Computed values

Q: What does r²SCAN give for the 121Sb Mössbauer spectrum of Fe2SbSe3 (space group Pm)?
A: The Sb isomer shift δ (vs. InSb) is -2.49 mm/s, the Sb quadrupole coupling constant is -9.93 mm/s, the V_zz(Sb) is 22.7 ×10²¹ V/m² and the antimony electric field gradient (EFG) asymmetry parameter is 0.62.

Q: What does r²SCAN give for the Mössbauer hyperfine parameters of 121Sb in monoclinic Pd8SbTe2 (space group C2/m)?
A: The Sb isomer shift δ (vs. InSb) is 1.86 mm/s, the Sb quadrupole coupling constant is -5.46 mm/s, the V_zz(Sb) is 12.5 ×10²¹ V/m² and the antimony electric field gradient (EFG) asymmetry parameter is 0.62.